* reaction HI* → H* + I* on Ir(111) precovered with 1.9 (MeCp) per nm², supercell area of 1.61 nm²: rev-vdW-DF2 (remark: the saddle is mainly another motion than the bond's breaking) I-H distance in the transition state (breaking bond) 1.68 Å, magnitude of the transition state's imaginary frequency (rigid slab) 391 cm-1, net Bader charge on the adsorbate in the transition state 0.15 e, zero-point correction to the forward barrier -0.02 eV